Computed values

Crystal	Space group	Theory	Remark	Result
orthorhombic Au2Mg8Pd	Immm	GGA-PBEsol	-	lowest optical-branch frequency at the BZ center (negative for an imaginary mode) 52.18 cm⁻¹
monoclinic As2SbSe6	C2/c	GGA-PBEsol	-	lowest optical-branch frequency at the BZ center (negative for an imaginary mode) 39.57 cm⁻¹
Pd5Ni	P4/mmm	EAM (force field)	-	lowest optical-branch frequency at the BZ center (negative for an imaginary mode) 69.83 cm⁻¹
tetragonal Ag3Mg4	I4/mmm	MACE-MPA-0 (machine-learned potential)	-	lowest optical-branch frequency at the BZ center (negative for an imaginary mode) 61.08 cm⁻¹
Zr3TaN2	Cmcm	SevenNet-0 (machine-learned potential)	-	lowest optical-branch frequency at the BZ center (negative for an imaginary mode) -60.30 cm⁻¹
trigonal Au2CaGa2Sr	P-3m1	PET-MAD-S 1.6 (machine-learned potential)	-	lowest optical-branch frequency at the BZ center (negative for an imaginary mode) 54.51 cm⁻¹
orthorhombic SSeTeZn3	Imm2	GGA-PBEsol	-	lowest optical-branch frequency at the BZ center (negative for an imaginary mode) 55.27 cm⁻¹
Pt4PdAu	P4/mmm	EAM (force field)	-	lowest optical-branch frequency at the BZ center (negative for an imaginary mode) 41.96 cm⁻¹
tetragonal Cl5Cs2Ni	I4mm	PET-OMat-S (machine-learned potential)	-	lowest optical-branch frequency at the BZ center (negative for an imaginary mode) 38.40 cm⁻¹
hexagonal CoRu7	P-6m2	r2SCAN meta-GGA	-	lowest optical-branch frequency at the BZ center (negative for an imaginary mode) 64.41 cm⁻¹
cubic Nb2VW	Fm-3m	PET-OMat-S (machine-learned potential)	-	lowest optical-branch frequency at the BZ center (negative for an imaginary mode) 157.8 cm⁻¹
hexagonal MoN3Ta2	P-62m	PET-OMAD-S (machine-learned potential)	-	lowest optical-branch frequency at the BZ center (negative for an imaginary mode) 176.2 cm⁻¹
monoclinic C4CrHfTi2	C2/m	GGA-PBEsol	-	lowest optical-branch frequency at the BZ center (negative for an imaginary mode) 161.7 cm⁻¹
monoclinic CuS3SrY	P21/m	SevenNet-l3i5 (machine-learned potential)	-	lowest optical-branch frequency at the BZ center (negative for an imaginary mode) 57.59 cm⁻¹
orthorhombic Al3MoTi2	Cmmm	PET-OMat-S (machine-learned potential)	-	lowest optical-branch frequency at the BZ center (negative for an imaginary mode) 183.8 cm⁻¹
hexagonal Al3Ca2Rh	P63/mmc	GGA-PBEsol	-	lowest optical-branch frequency at the BZ center (negative for an imaginary mode) 108.1 cm⁻¹
cubic CoGaGeRu	F-43m	SevenNet-0 (machine-learned potential)	-	lowest optical-branch frequency at the BZ center (negative for an imaginary mode) -33.81 cm⁻¹
monoclinic Ba3CuPd3	C2/m	GGA-PBEsol	-	lowest optical-branch frequency at the BZ center (negative for an imaginary mode) 33.72 cm⁻¹
tetragonal AsTiV	P4/nmm	GGA-PBEsol	-	lowest optical-branch frequency at the BZ center (negative for an imaginary mode) 121.4 cm⁻¹
tetragonal FeMoNiPt	I-4m2	MACE-MPA-0 (machine-learned potential)	-	lowest optical-branch frequency at the BZ center (negative for an imaginary mode) 134.6 cm⁻¹
orthorhombic MoTaW5	Fmm2	MACE-MPA-0 (machine-learned potential)	-	lowest optical-branch frequency at the BZ center (negative for an imaginary mode) 52.47 cm⁻¹
tetragonal Ba2GaSr	P4/mmm	PET-OMAD-S (machine-learned potential)	-	lowest optical-branch frequency at the BZ center (negative for an imaginary mode) 49.01 cm⁻¹
tetragonal Fe2MoPt3	P4/mmm	EAM (force field)	-	lowest optical-branch frequency at the BZ center (negative for an imaginary mode) 54.85 cm⁻¹
orthorhombic AgCa2Ga5	Cmcm	r2SCAN meta-GGA	-	lowest optical-branch frequency at the BZ center (negative for an imaginary mode) 47.43 cm⁻¹
orthorhombic Al2PdTi3	Cmmm	EAM (force field)	doubtful: it relaxed to a cell whose proportions differ from the given one's by over 8%	lowest optical-branch frequency at the BZ center (negative for an imaginary mode) 118.6 cm⁻¹
monoclinic Au2In2Sn	P21/m	PET-OMAD-S (machine-learned potential)	-	lowest optical-branch frequency at the BZ center (negative for an imaginary mode) 29.42 cm⁻¹
tetragonal CaCuGa2Pt	I-4m2	PET-OMAD-S (machine-learned potential)	-	lowest optical-branch frequency at the BZ center (negative for an imaginary mode) 56.96 cm⁻¹
monoclinic BeCl3Cs	C2/m	GGA-PBEsol	-	lowest optical-branch frequency at the BZ center (negative for an imaginary mode) 36.30 cm⁻¹; direction-averaged optical dielectric constant 2.704; zero-frequency electronic refractive index (directional average) 1.645
tetragonal Ag8Ni	I4/mmm	GGA-PBEsol	-	lowest optical-branch frequency at the BZ center (negative for an imaginary mode) 89.47 cm⁻¹
RhAuCu2	P4/mmm	GGA-PBEsol	-	lowest optical-branch frequency at the BZ center (negative for an imaginary mode) 88.86 cm⁻¹
tetragonal CrN2Nb2Ta	P4/nmm	GGA-PBEsol	-	lowest optical-branch frequency at the BZ center (negative for an imaginary mode) 65.06 cm⁻¹
orthorhombic HfIn2O5	Cmcm	GGA-PBEsol	-	lowest optical-branch frequency at the BZ center (negative for an imaginary mode) 74.65 cm⁻¹